Simulation summary

* 3C-silicon carbide (No. 216), C_i, lowest-energy configuration for each charge state: HSE06 (remark: not checked against measurements) ΔE_form at ε_vol = -1.5% (hydrostatic), q = +1, E_F at VBM 259 meV, ΔE_form at ε_vol = +1.5% (hydrostatic), q = +1, E_F at VBM -252 meV, strain-induced change in formation energy of the defect in charge state +1 with the Fermi level at the valence band maximum, most favourable orientation, (001) biaxial strain of -2% 296 meV, strain-induced change in formation energy of the defect in charge state +1 with the Fermi level at the valence band maximum, most favourable orientation, (001) biaxial strain of +2% -570 meV, ΔE_form (-1% strain, uniaxial stress ∥ [110], q = +1, E_F at VBM, most stable orientation) 125 meV, ΔE_form (+1% strain, uniaxial stress ∥ [110], q = +1, E_F at VBM, most stable orientation) -157 meV